Simulation summary

layered h-BeO (constrained to planar sheets), unstrained
functional: r2SCAN+rVV10
effective coordination of Be atoms: 3.0
mean bond length at Be sites: 1.550 Å
effective coordination of O atoms: 3.0
mean bond length at O sites: 1.550 Å

Mg-doped layered hexagonal BeO (50% of cation sites, layers held flat), no applied stress, one SQS realization with cell contents Be24Mg24O48
functional: r2SCAN+rVV10
effective coordination of Be atoms: 3.1
mean bond length at Be sites: 1.619 Å
effective coordination of Mg atoms: 4.5
mean bond length at Mg sites: 1.984 Å
effective coordination of O atoms: 2.6
mean bond length at O sites: 1.703 Å